Ca3Ag3AsP2 [P-62m] (P-62m chemical order, 44% hetero-pairs) was studied in LDA (remark: doubtful: it includes the strain energy of another functional's geometry), where its E_rel (reference: P-62m ordering, 67% unlike pairs) equals 4.638 meV/atom.